Calculated properties

According to r2SCAN+D3(BJ), cubic CdO (cadmium oxide) [#225] (remark: doubtful: the gap is so narrow that the bands may be crossed or inverted) has a calculated E_gap of 0.12 eV. Experiment gives it an optical gap of 2.3 eV (undoped).
At the PBEsol level, tetragonal TiNb2Ga [#131] shows a ΔH_f of -0.26 eV atom⁻¹.